First-principles data

1. 10^20.4 cm⁻³ Be-doped BP from growth at 725 °C and anion share 0.3: VASP (PBEsol) (remark: in holes, at the solubility limit) log10 of the maximum achievable doping in cm⁻³ 18.69
2. 10^15.4 cm⁻³ Na-doped SnSe from growth at 450 °C and anion share 0.2: VASP (PBEsol with hybrid band edges) (remark: in holes, at the solubility limit) log10 of the maximum achievable doping in cm⁻³ 19.48
3. 10^20.55 cm⁻³ Ta-doped WS2 from growth at 1100 °C and anion share 0.3: HSE06 defect energies with mass action (remark: in holes, at the solubility limit) log10 of the maximum achievable doping in cm⁻³ 20.75
4. solid solution of 10 mol% CdTe in ZnTe, P-doped at a level of 10^17.9 cm⁻³, grown under hydrogen (10^−1 bar, 950 °C, anion share 0.48) and thermally annealed at 400 °C: VASP (PBEsol) (remark: in holes, at the solubility limit) log10 of the maximum achievable doping in cm⁻³ 20.04
5. germanium (dopant: aluminum, concentration: 10^20.2 atoms/cm³, growth temperature: 600 °C): our DFT code (r2SCAN) (remark: in holes, at the solubility limit) log10 of the maximum achievable doping in cm⁻³ 20.62
6. 4H-SiC with aluminum and nitrogen doping concentrations of 10^19.5 and 10^19 cm^-3, respectively, grown at 2200 °C and anion share 0.7: VASP (PBEsol with hybrid band edges) (remark: in holes, at the solubility limit) log10 of the maximum achievable doping in cm⁻³ 17.46
7. 10^16.9 cm⁻³ Cu-doped ZnTe from growth at 650 °C and anion share 0.93: HSE (33% exact exchange) defect energies in mass action (remark: in holes, at the solubility limit) log10 of the maximum achievable doping in cm⁻³ 19.67
8. zinc-doped GaAs with a dopant concentration of 10^20.7 cm⁻³, annealed at 550 °C after growth at 1000 °C, an anion share of 0.69 and a hydrogen partial pressure of 10^−1 bar: our DFT code (r2SCAN) (remark: in holes, at the solubility limit) log10 of the maximum achievable doping in cm⁻³ 20.83
9. SnS, doped with 10^18.8 cm⁻³ Na, grown at 375 °C with anion share 1: VASP (PBEsol with hybrid band edges) (remark: in holes, at the solubility limit) log10 of the maximum achievable doping in cm⁻³ 19.94
10. Ge, doped with 10^20.37 cm⁻³ Ga, grown at 900 °C: HSE (25% exact exchange in Si, 33% in Ge) defect energies with mass action (remark: in holes, at the solubility limit) log10 of the maximum achievable doping in cm⁻³ 20.72
11. GaAs, doped with 10^20.48 cm⁻³ Be, grown at 900 °C with anion share 0.72: VASP (PBEsol) (remark: in holes, at the solubility limit) log10 of the maximum achievable doping in cm⁻³ 20.88
12. 10^18.87 cm⁻³ Zn-doped GaSb from growth at 400 °C and anion share 0.6: HSE (33% exact exchange) defect energies in mass action (remark: in holes, at the solubility limit) log10 of the maximum achievable doping in cm⁻³ 20.28
13. silicon (dopant: gallium, concentration: 10^20.22 atoms/cm³, growth temperature: 1200 °C): VASP (PBEsol with hybrid band edges) (remark: in holes, at the solubility limit) log10 of the maximum achievable doping in cm⁻³ 20.04
14. zinc-doped GaAs with a dopant concentration of 10^16.4 cm⁻³, annealed at 400 °C after growth at 600 °C, an anion share of 0.38 and a hydrogen partial pressure of 10^−1 bar: VASP (PBEsol with hybrid band edges) (remark: in holes, at the solubility limit) log10 of the maximum achievable doping in cm⁻³ 19.23
15. CuGaSe2 containing 10^19 Mg atoms/cm³, grown at 850 °C, anion richness 1 (0 = anion-poor, 1 = anion-rich) and copper share 1: VASP (PBEsol with hybrid band edges) (remark: in holes, at the solubility limit) log10 of the maximum achievable doping in cm⁻³ 18.09
16. 10^16.75 cm⁻³ As-doped ZnTe from growth at 750 °C and anion share 0.35: VASP (PBEsol with hybrid band edges) (remark: in holes, at the solubility limit) log10 of the maximum achievable doping in cm⁻³ 18.87
17. GaAs with 35% AlAs, doped with 10^19 cm⁻³ Be, grown at 875 °C with anion share 0.6: HSE (33% exact exchange) defect energies in mass action (remark: in holes, at the solubility limit) log10 of the maximum achievable doping in cm⁻³ 19.65
18. CuGaS2, doped with 10^18 cm⁻³ Zn, grown at 400 °C with anion share 1 and copper share 1: VASP (PBEsol) (remark: in holes, at the solubility limit) log10 of the maximum achievable doping in cm⁻³ 20.47
19. CdTe:P (50% ZnTe, [P] = 10^17 cm⁻³, growth temperature 800 °C, anion share 0): our DFT code (r2SCAN) (remark: in holes, at the solubility limit) log10 of the maximum achievable doping in cm⁻³ 19.89
20. 10^16.55 cm⁻³ Zn-doped GaSe from growth at 900 °C and anion share 1: VASP (PBEsol with hybrid band edges) (remark: in holes, at the solubility limit) log10 of the maximum achievable doping in cm⁻³ 15.69
21. diamond (C), doped with 10^20.03 cm⁻³ B, grown at 1700 °C: our DFT code (r2SCAN) (remark: in holes, at the solubility limit) log10 of the maximum achievable doping in cm⁻³ 20.28
22. GaSb:Zn (20% GaAs, [Zn] = 10^19 cm⁻³, growth temperature 650 °C, anion share 0.3): VASP (PBEsol with hybrid band edges) (remark: in holes, at the solubility limit) log10 of the maximum achievable doping in cm⁻³ 20.06
23. WSe2, doped with 10^20.6 cm⁻³ Nb, grown at 1100 °C with anion share 0.8: our DFT code (r2SCAN) (remark: in holes, at the solubility limit) log10 of the maximum achievable doping in cm⁻³ 21.03
24. 10^18.4 cm⁻³ Mg-doped InP from growth at 450 °C and anion share 0.7: our DFT code (r2SCAN) (remark: in holes, at the solubility limit) log10 of the maximum achievable doping in cm⁻³ 17.94